DFT-HSE06 run on antimonselite (Sb2Se3), nitrogen interstitial defect finished: nearest-neighbour N–Se distance, charge state +3 = 1.84 Å, nearest-neighbour N–Se distance, charge state +1 = 1.83 Å, nearest-neighbour N–Se distance, charge state -1 = 1.87 Å, nearest-neighbour N–Sb distance, charge state -3 = 2.03 Å